| formula | space group | functional | result |
|---|---|---|---|
| Br8 Co2 Cs1 Sb1 | No. 148 | r²SCAN+U+rVV10 | E_hull 66 meV/atom; ρ 4.41 g/cc; formation enthalpy with spin-orbit coupling -0.867 eV/atom |
| Mo1 Sn1 Ti2 | No. 123 | r²SCAN | g(EF) 0.48 per eV per atom |
| Au1 Cu1 F5 | No. 2 | r²SCAN | occupation n_3d per Cu atom 9.1; centroid of the occupied Cu 3d PDOS (E_VBM = 0) -2.08 eV; occupation n_5d per Au atom 8.7; centroid of the occupied Au 5d PDOS (E_VBM = 0) -3.77 eV; occupation n_2p per F atom 5.6; centroid of the occupied F 2p PDOS (E_VBM = 0) -4.10 eV |
| TiNbPt2 | P4/mmm | r²SCAN | N(EF) including spin-orbit coupling 0.78 per eV per atom; atomisation energy per atom including spin-orbit effects 6.12 eV/atom |
| Ba1 Ga3 Pd2 | No. 63 | r²SCAN | B0 85 GPa |
| Al1 Sc6 Si2 | No. 71 | r²SCAN | average Sc Bader charge 1.12 e; average Al Bader charge -2.37 e; average Si Bader charge -2.16 e |
| Au1 Si3 Sr2 Zn4 | No. 115 | r²SCAN | L* value 75; a* value -2; b* value -5; C* 6 |
| Rh1 Ru1 V1 | No. 194 | r²SCAN | magnitude of CQ(Ru) 11.4 MHz; highest pure quadrupole resonance frequency of ruthenium 3.43 MHz; electric field gradient Vzz at Rh 7.94 ×10²¹ V/m²; asymmetry parameter of the electric field gradient at Rh 0.00 |